LDA gives SrCu4Sn2 (space group I4/mcm) (+2.4% biaxial strain in the (001) plane) an electronic DOS in a window of about ±0.4 eV centered on the Fermi energy of 0.320 states/eV per atom.